Simulation summary

According to LDA, InAlN2 in #33 has a mean atomic volume of 12 Å³/atom.